Simulation summary

With r2SCAN, we obtain for NiCu5 (10-10) [P-3m1, No. 164] (6.5 Å film) a net magnetization of 0.1 μB per atom.
With EAM (force field), we obtain for CoPt2Ni [Pmm2, No. 25] a bulk modulus B0 of 219 GPa.
Calculations on TaMo3W2Al2 [I4mm] with MACE-MPA-0 (machine-learned potential) yield a formation energy of -0.1 eV per atom.
With PBEsol, we obtain for CdSiN2 [I-42d] a theoretical bandgap energy of 1.8 eV.
With r2SCAN, we obtain for PtPd3P [C2/m] a formation energy of -0.4 eV per atom.
With HISS, we obtain for K3Ag2F7 [Ccce, No. 68] a mean density of states in a window of roughly ±0.4 eV centred on EF of 0.196 states/eV per atom.
With rVV10, we obtain for Sb2STe2 [Pm, No. 6] a lowest q = 0 optical phonon frequency ν_opt (minus sign if imaginary) of 38.13 1/cm.
Calculations on NbAuAl (11-20) [P63/mmc, No. 194] (8.8 Å film) with HSE06 yield a theoretical bandgap energy of 0.0 eV.
With revTPSS, we obtain for a neutral Zr monovacancy in CaZr2Zn6 [P6/mmm, No. 191] (27-atom cell) a mean density of states in a window of roughly ±0.4 eV centred on EF of 0.705 states/eV per atom.
Calculations on the (11-20) surface of K4BeP2 [R-3m] (11.0 Å film) with WC yield an electron affinity (EA) of 2.1 eV.
Calculations on a W substitutional on vanadium in MgV2O5 [Cmcm, No. 63] (1 in 12) with PBEsol yield a net spin magnetisation per cell of 11 μB and a largest local magnetic moment (spin contribution) of 0.750 μB.
With PBEsol, we obtain for TiW2 (001) [I4/mmm, No. 139] (4.7 Å film) a mean density of states in a window of roughly ±0.2 eV centred on EF of 1.054 states/eV per atom.
With r2SCAN, we obtain for a Cd substitutional on Ag (next to 2 Ag and 10 Au) in Au7Ag3 [C2/m, No. 12] (6.67% Cd) a mean density of states in a window of roughly ±0.4 eV centred on EF of 0.251 states/eV per atom.
With PBEsol, we obtain for a Rh substitutional on Zn in Ag2ZnSiO4 [Pc, No. 7] (1 in 4) a theoretical ε(lowest unoccupied) − ε(highest occupied) of 0.000 eV.
With MS-PBEl, we obtain for ZrTa2MoSi2 [Fmm2, No. 42] a mean density of states in a window of roughly ±0.4 eV centred on EF of 0.664 states/eV per atom.
With HSE06+D3(BJ), we obtain for an I substitutional on Te (site 1 of 3) in In8Te3Se4S [Pm, No. 6] (1 in 6) a theoretical largest Eg near the Fermi energy of 0.705 eV and a theoretical ε(lowest unoccupied) − ε(highest occupied) of 0.000 eV.
With r2SCAN+rVV10, we obtain for a Ru substitutional on Sc in wolframite-type scandium tantalate [P2/c, No. 13] (1 in 4) a theoretical ε(lowest unoccupied) − ε(highest occupied) of 0.672 eV.
With r2SCAN, we obtain for TlIn2WO3F3 [R3, No. 146] a formation energy of -2.0 eV per atom.
With HSE06, we obtain for the (001) surface of KNaZnO2 [C2/c] (8.9 Å film) an ionization potential (IP) of 4.5 eV.
Calculations on a neutral Co-on-Al antisite defect in FeCoAl2 [P4/mmm, No. 123] (under +2.25% of biaxial strain in the (001) plane, 32-atom cell) with PBEsol+DMFT yield a long-time d-shell moment in the paramagnet (maximum over sites) of 1.389 μB and a max. instantaneous d moment of 1.816 μB.
With optB88-vdW, we obtain for a free-standing 2D crystal of Hf3Ti2S5Se5 [Cm, No. 8] (1 layer) (remark: doubtful: it includes the strain energy of another functional's geometry) a formation energy of -1.4 eV per atom.
Calculations on In2Ga13Al9N15P9 [P31m] (far pair) with HSE06 yield a mean density of states in a window of roughly ±0.4 eV centred on EF of 0.041 states/eV per atom.
Calculations on NiAs-type molybdenum mononitride with v2-sregTM yield a mean density of states in a window of roughly ±0.4 eV centred on EF of 0.485 states/eV per atom.
With PBEsol, we obtain for Hf3TiPd2 (110) [P4mm, No. 99] (9.1 Å film) a mean density of states in a window of roughly ±0.2 eV centred on EF of 1.071 states/eV per atom.
Calculations on GaAl2PAs2 [Immm] with vdW-DF3-opt2 yield a mean density of states in a window of roughly ±0.2 eV centred on EF of 0.427 states/eV per atom.
Calculations on the (010) surface of Cu2ZnGeS2Se2 [Pmn21] (13.2 Å film) with HSE06 (remark: doubtful: it includes the strain energy of another functional's geometry) yield a surface energy σ of 0.1 J m-2.
Calculations on the (100) surface of Pd2In [Pnma] (8.4 Å film) with WC yield a theoretical bandgap energy of 0.0 eV.
Calculations on a slab cut parallel to the (110) plane of W2Mo3 (about 9 Å thick) with PBEsol yield an electron work function of 4.8 eV.
Calculations on KIrS2 (11-20) [R-3m, No. 166] (3.7 Å film) with r2SCAN+D3(BJ) yield an electron work function of 2.7 eV.
With HSE06, we obtain for a neutral interstitial C atom in La3YGa4 [P4/mmm, No. 123] (32-atom cell, from the pure elements) (remark: doubtful: it includes the strain energy of another functional's geometry) a formation energy of 0.4 eV.
With LDA, we obtain for a sheet of Sb2Te3 an ionization potential (IP) of 5.1 eV.
With BEEF-vdW, we obtain for Pb2Sn4S3Se3 (10-10) [P-3m1, No. 164] (3.6 Å film) a theoretical bandgap energy of 0.7 eV.